{"formula": "trigonal Ti3CN2", "sg": "P-3m1", "case": "Hf-for-Ti substitution (Hf_Ti) (next to 3 C and 3 N), 1 in 12", "xc": "TPSS", "DOS within ~0.4 eV of EF [states/eV per atom]": 0.359}
{"formula": "trigonal ordered Sn0.125Ge0.625Si0.25", "sg": "P3m1", "xc": "DFT (PBEsol)", "DOS within ~0.4 eV of EF [states/eV per atom]": 0.088}
{"formula": "rhombohedral Cs2HF", "sg": "R-3m", "xc": "PET-MAD-S 1.6 (machine-learned potential)", "E_form [eV/atom]": -1.6}
{"formula": "ThGeO4", "sg": "I41/a", "case": "(001) surface, 8.6 Å film", "xc": "DFT (PBEsol)", "VBM depth below vacuum [eV]": 6.8}
{"formula": "rhombohedral TaAl", "sg": "R-3m", "xc": "DFT (PBE)", "E_form [eV/atom]": -0.1, "measured": "TaAl (phase not stated): formation enthalpy = -19.2 kcal/mol (298 K)"}
{"formula": "monoclinic ScInS3", "sg": "Cm", "case": "(010) surface, 5.7 Å film", "xc": "DFT-LDA", "electron affinity χ [eV]": 4.9}
{"formula": "rock-salt AgCl", "case": "(001) surface, 16.3 Å film", "xc": "HSE06@PBE", "calculated lowest direct bandgap [eV]": 3.775, "measured": "bulk AgCl (Fm-3m): smallest direct gap = 5.15 eV"}
{"formula": "trigonal Pd5Ni", "sg": "P-3m1", "case": "(10-10) surface, 7.2 Å film", "xc": "DFT (PBE)", "WF [eV]": 5.0}